Computed values

With DD-PBE0 on HSE06 geometries, we obtain for the Y-vacancy pair (Y_{Al}–Vac_{O}) in α-alumina (R-3c, No. 167) (charge -1, spin 1/2, about C1 symmetry, nucleus: Al with 5 O at 1.87 to 2.05 Å, 3.03 Å from the atom with the most spin) a ²⁷Al quadrupolar coupling constant of -5.31 MHz and a Voronoi spin population of the atom of -0.018 electrons.

With PBEsol on HSE06 geometries, we obtain for a Re-for-Al substitution in wurtzite aluminum nitride (P63mc, No. 186) (charge +2, spin 1, about C3v symmetry, nucleus: Al with 4 N at 1.87 to 1.96 Å, 3.22 Å from the atom with the most spin, mean of 3 alike) a ²⁷Al quadrupolar coupling constant of 6.32 MHz and a Voronoi spin population of the atom of 0.015 electrons.